DFT results

[rev-vdW-DF2] N2H4 adsorbed on PF3-precovered Rh(111) with 3.0 PF3 per nm², 1.01 nm² cell: closest N(ads)–Rh(surf) contact = 2.13 Å, r(N–H) within the adsorbate = 1.03 Å, internal N-N bond length of the adsorbate = 1.47 Å